polar orthorhombic (Pca21) Hf0.5Zr0.5O2 with La on 6.25% of the cation sites and compensating vacancies on 1.56% of the O sites, clamped to the polar phase's (001) plane at -2% biaxial strain, in its own lowest orientation, one quasi-random Hf15Zr15La2O63 cell | r2SCAN+rVV10 | mean qB(La) 2.14 e | mean qB(Hf) 2.73 e | mean qB(Zr) 2.68 e | mean qB(O) -1.35 e